When Th4ZrAgIn2 (space group I4/mcm) is calculated with r2SCAN meta-GGA, the mass per unit volume is 10.20 g/cm^3, the E_coh is 4.86 eV/atom and the total density of states (TDOS) at EF is 1.107 per eV per atom.